DFT results

surface dissociation step H2(ad) → 2 H(ad) on ruthenium(0001) with a pre-existing oxygen coverage of 7.9 atoms per nm², 1.02 nm² cell by rev-vdW-DF2 (remark: not checked against measurements) → reaction energy E_rxn, non-interacting separate adsorbates -0.09 eV
SiOCH model surface of methylated a-SiO2 (2.8 Si-CH3/nm², 1.4 OH/nm²), reaction O-H* + AlCl3 → O-AlCl2* + HCl at a full inhibitor layer of (dimethylamino)trimethylsilane (bound by SiMe3(NMe2) + H* → SiC3H9* + C2H7N; 0.7 per nm²), 1.45 nm² cell by HSE06-D3(BJ)//r2SCAN+rVV10 (remark: not checked against measurements; one patch of a glass that a learned potential made; the slab may have a lower form) → reaction energy including product desorption, relative to the separated reactants 0.55 eV
clean Cu(111), reaction Ta(NMe2)5 → C10H29N5Ta* + H* (by C-H scission; Ta(NMe2)5 = pentakis(dimethylamido)tantalum), 0.88 nm² cell by r2SCAN+rVV10 (remark: not checked against measurements) → reaction energy to the adsorbed products, relative to the separated reactants -0.87 eV
CH2OH* → CHOH* + H* on Mo(111) by rev-vdW-DF2 (remark: not checked against measurements) → reaction energy E_rxn, non-interacting separate adsorbates -0.02 eV
amorphous HfO2 with 6.7 OH/nm², reaction O-H* + Hf(MeCp)2Me(OMe) → O-Hf(MeCp)2Me* + MeOH (Hf(MeCp)2Me(OMe) = methoxo(methyl)bis(methylcyclopentadienyl)hafnium) at a full inhibitor layer of acetylacetone (enol) (bound by Hacac + OH* → C5H7O2* + H2O; 3.3 per nm²), less one molecule per cell,, 1.19 nm² cell by ωB97M-V//r2SCAN+rVV10 (remark: not checked against measurements; a surface atom is drawn up, over an unknown barrier; one patch of a glass that a learned potential made) → reaction energy including product desorption, relative to the separated reactants 0.40 eV
CHC(O)O* fragmentation step giving CO2* + CH* on an Rh(211) slab by optB88-vdW//rev-vdW-DF2 (remark: not checked against measurements) → reaction energy E_rxn, non-interacting separate adsorbates -0.51 eV
C2H5* → CH3CH* + H* on Ir(211) by rev-vdW-DF2 (remark: not checked against measurements) → reaction energy E_rxn, non-interacting separate adsorbates -0.52 eV
amorphous TiO2 with 4.1 OH/nm², reaction Si(nPr)(OMe)3 → Si(nPr)(OMe)2* + OMe* (Si(nPr)(OMe)3 = trimethoxy(propyl)silane), 1.46 nm² cell by optB88-vdW//r2SCAN+rVV10 (remark: not checked against measurements; one patch of a glass that a learned potential made) → reaction energy to the adsorbed products, relative to the separated reactants -1.65 eV
a-Al2O3 slab with 7.2 OH per nm² following Mo(C6H6)2 → Mo(C6H6)(ads) + C6H6(g), reaction Mo(C6H6)* + H2 → MoH(C6H6·H)*, 1.11 nm² cell by optB88-vdW//r2SCAN+rVV10 (remark: not checked against measurements; one patch of a glass that a learned potential made; the precursor's own reaction is doubtful; the slab has a lower form) → reaction energy to the adsorbed products, relative to the separated reactants 0.12 eV
CH3O* → HCHO* + H* on W(110) by RPBE//rev-vdW-DF2 (remark: not checked against measurements) → reaction energy E_rxn, non-interacting separate adsorbates -0.30 eV
the reaction cyclo[CH2CH2CH2CHCHCH]* → chd* + H* on Si-terminated C54-TiSi2(111), chd: 1,3-cyclohexadiene by optB88-vdW//rev-vdW-DF2 (remark: not checked against measurements) → reaction energy E_rxn, non-interacting separate adsorbates 0.37 eV
bare Si(001)-2×1 surface, reaction GeH2(g) → GeH2* (addition to dangling bonds; the Ge atom bridges the two sites) at the two atoms of one dimer (bare Ge and bare Ge), 2.36 nm² cell by rev-vdW-DF2//r2SCAN+rVV10 (remark: not checked against measurements) → overall reaction energy, from the separated reactants to the product -2.15 eV
H-passivated Si(100)-2×1 with each dimer atom bonded to one H, reaction Si-H* + GeH4 → Si-GeH3* + H2, 1.18 nm² cell by rev-vdW-DF2//r2SCAN+rVV10 (remark: not checked against measurements) → reaction energy (from the separated reactants to the separated products, with the product in its lowest form found) -0.35 eV
splitting of surface-bound CH3CHCH into surface-bound CH3CCH and one hydrogen adatom on the (001) face of beta-Mo2N terminated by molybdenum and nitrogen by r2SCAN+rVV10//rev-vdW-DF2 (remark: not checked against measurements) → reaction energy E_rxn, non-interacting separate adsorbates -0.06 eV
CH2OH* dissociation to CHOH* + H* over the hexagonal MoSi2(10-11) surface with Si termination by rev-vdW-DF2 (remark: not checked against measurements; the surface itself rearranges) → reaction energy E_rxn, non-interacting separate adsorbates 0.09 eV
reaction cyclo[C(CCH3)CCHCHCH]* → cyclo[CCCHCHCH]* + CH3C* on Si-terminated CoSi2(111) by r2SCAN+rVV10//rev-vdW-DF2 (remark: not checked against measurements) → reaction energy E_rxn, non-interacting separate adsorbates 0.75 eV